Calculated properties

Formula, Case, Method, Remark, Step formation energy per length (extrapolated to an isolated step from terraces 7.8 to 15.6 Å wide) [meV/Å]
MoSi2, "step along [1-10] on the (110) surface, C11b structure, unreconstructed, one layer high", RPBE on rescaled PBEsol geometries, the same calculation in r2SCAN+rVV10 missed its lab check; not converged with the slab's thickness or the k-mesh, 43.6